Calculated properties

W on Hf's site near the interface of monoclinic HfO2(001) on amorphous SiO2 (site bonded to 7 O atoms, 1.1 Å on the monoclinic HfO<sub>2</sub> side of interface 2) was studied in TASK (remark: one site in one model; a metastable level in HSE06; includes a wider rearrangement of the stack; the same calculation in HSE06 missed its lab check), where its transition level above valence band of monoclinic HfO2 (0/-2) equals 4.82 eV.
Within optB88-vdW//rev-vdW-DF2, the reaction Co(EtCp)2* → Co(cyclo[C(CHCH3)CHCHCHCH])(EtCp)* + H* on Si-terminated CoSi2(111) precovered with 8.1 H per nm² (1.49 nm² cell) (remark: the same calculation in rev-vdW-DF2 missed its lab check on clean surfaces' barriers; the layer has a lower arrangement that the search missed) is found to have an activation barrier from the adsorbed reactant of 1.23 eV.
A C atom (bonded to H and 2 C; one of 3 alike) of intact adsorbed pyridine on aminated monoclinic HfO2(001), with 3.8 bridging NH2 and 3.8 bridging OH per nm² (coverage 0.95 per nm²) was studied in PBEsol ΔSCF on r2SCAN+rVV10 geometries (remark: not checked against measurements; the surface is metastable, as it has a lower form; less sure, as electrons probably drifted into a level that the hole pulls down), where its core-level C 1s binding-energy shift (relative to C bonded to H and 2 C in gaseous pyridine, a mean over 3 such atoms) equals -0.59 eV.
Within r2SCAN+rVV10, the band of the antisymmetric C-H stretch of CH3 bonded to C (4 modes per cell) at the reacting site after the step O-H* + SiMe3(NEt2) → O-SiMe2(NEt2)* + CH4 on amorphous SiO2 with 4.1 OH per nm² (1.5 nm² cell) (remark: such values missed their lab check in r2SCAN+rVV10; one small patch, and a learned potential made the glass; the product may have lower forms) is found to have a harmonic wavenumber (intensity-weighted mean) of 3104 cm-1, an anharmonic wavenumber (Morse estimate) of 2977 cm-1 and a harmonic wavenumber with D in place of H of 2298 cm-1.
Within a mean-field microkinetic model on r2SCAN+rVV10//rev-vdW-DF2 (worse than guessing on published processes), thermal ALD of molybdenum films on Mo(111) from MoO<sub>2</sub>I<sub>2</sub>, with N<sub>2</sub>H<sub>4</sub> as the second reactant (doses: 10 Pa for 2 s then 100 Pa for 10 s, with 5 s purges) (remark: this model missed its lab check; a real surface may go on oxidising; saturation is unsure, as dense layers rebuild the surface; no growth of Mo, with solid MoN favoured; that may be false, as this functional puts deposition too far uphill) is found to have a net Mo growth per cycle (100 °C) of 0.00 atoms/nm² and a net Mo growth per cycle (200 °C) of 0.00 atoms/nm².
Al on Si's site next to Ge on Si's site in 4H-SiC (P63mc) (on the hexagonal site of Si and the hexagonal site of Si, net spin 1 μB at charge 0 and 0 μB at charge -1) was studied in DD-r2SCAN (remark: the pair isn't bound at some charges; such barriers missed their lab check, and real ones can be far lower), where its Marcus capture barrier (hole capture at charge -1) equals 0.02 eV.
Within r2SCAN+rVV10, a shorted capacitor of tetragonal (P4mm) PbZr0.5Ti0.5O3 (001) between Ni-ended NiAl(001) electrodes (16 cation planes thick, ending in (Zr,Ti)O2 below and PbO above, ordered alloy, CsCl-type NiAl strained to fit the film, abrupt single-domain model) (remark: not checked against measurements) is found to have a lower principal strain of the electrode to fit the film (positive if tensile) of -1.3 % and a higher principal strain of the electrode to fit the film (positive if tensile) of -1.3 %.
Within DFT-r2SCAN, a Ga atom (bonded to 5 O; to 4 O without the defect; 3.91 Å from the defect) at interstitial H (charge -1; as a hydroxyl; nearest metals Ga at 2.5 Å, In at 2.7 Å, Ga at 2.7 Å, Ga at 2.9 Å and Ga at 2.9 Å) in non-crystalline In-Ga oxide of metal composition In:Ga = 1:5 (remark: such values missed their lab check; a learned potential made the glass; metals trap two of the electrons, and in HSE06 such forms are almost never as stable as charge +1; the sign means little, as η is near 1) is found to have a quadrupole coupling C_Q of ⁷¹Ga of -17.9 MHz and a field-gradient asymmetry η of 0.97.
The indium–hydrogen complex (In<sub>Ge</sub>–H<sub>i</sub>) in diamond-cubic germanium (No. 227) (at the measured lattice, charge 0, atom: Ge with 1 H at 1.57 Å and 3 Ge at 2.43 Å, 1.6 Å from the defect) was studied in r2SCAN ΔSCF (remark: such values missed their lab check; one k-point can split like atoms by about 0.3 eV), where its core-level Ge 2p binding-energy shift (relative to the perfect crystal) equals 0.25 eV, its initial-state part of the Ge 2p shift (relative to the perfect crystal) equals 0.19 eV and its final-state (screening) part of the Ge 2p shift (relative to the perfect crystal) equals 0.06 eV.
Within binary-encounter-Bethe (BEB) theory on G0W0 levels//ωB97X-D3(BJ), gaseous SiH(NCO) (name: hydrido(isocyanato)silicon) (remark: not checked against measurements) is found to have an electron energy at the peak of the ionization cross section of 74 eV.
a vacant O site near the interface of the HfO<sub>2</sub>/SiO<sub>2</sub> stack on the (110) face of Si (1.9 Å past interface 1, in the a-SiO<sub>2</sub> film covering the top (110) face of Si, site's bonded neighbours: 2 Si) was studied in DFT-HSE06 (remark: one site in one model; shallow levels aren't counted), where its stable charge across the gap of Si equals 0.00 e.
Pd substituting for one Ti atom 4.2 Å beneath the Si-terminated (021) surface of C49-TiSi<sub>2</sub> (a < c < b setting) was studied in rev-vdW-DF2 (remark: this method missed its lab check on pure metals; the real surface would probably be partly covered by its own adatoms), where its substitution energy (Pd taken from solid Pd, Ti returned to solid Ti) equals 2.53 eV and its segregation energy (from the like site 4.5 Å deep, negative if this site is favored) equals 0.10 eV.
AlP (F-43m) with C on 1.56% of the P sites (3.8×10²⁰ cm⁻³) (periodic array of neutral dopants, at the undoped r2SCAN lattice) was studied in DFT-r2SCAN (remark: not checked against measurements), where its mean linear lattice strain if the cell were freed equals -0.267 %, its linear lattice strain per dopant density equals -7.03 Å³ and its calculated change in the band gap from the dopants' lattice strain alone equals -0.014 eV.
Ge migration by the vacancy mechanism in HfN (Fm-3m) (on N's site, paired with a vacancy of N) was studied in optB86b-vdW on r2SCAN geometries (remark: not checked against measurements), where its solute-vacancy binding energy (positive if they attract) equals 0.21 eV.
Within HISS, an As dangling bond (backed by two Ga and one In) with added OH near the interface of Al2O3 on In0.5Ga0.5As(110) (0.6 Å into the In0.5Ga0.5As from interface 1, the upper (110) face of In0.5Ga0.5As against Al2O3) (remark: one site in one model; the defect moves or rebonds away from this site; the site was built around H, so may be tight; a lower structure may be missing; the passivant doesn't stay bonded at the defect; its depth differs with its charge; not checked against measurements) is found to have a passivation reaction energy (negative if exothermic) exchanging atoms with O2 molecules and H2 molecules (Fermi level at mid-gap of In0.5Ga0.5As) of -3.27 eV and a passivation reaction energy (negative if exothermic) from H2O, releasing 1/2 H2 (Fermi level at mid-gap of In0.5Ga0.5As) of -0.51 eV.
Within r2SCAN+rVV10, the reaction InMe3 → InMe2* + Me* (dissociative adsorption) on W(110) with an ordered (2×1) O adlayer in triply coordinated sites at θ = 1/2 (cell cross-section 1.13 nm² parallel to the surface) is found to have a Bader charge of the reacting In atom at the transition state of 1.30 e and a Bader charge of the reacting C atom at the transition state of -0.40 e.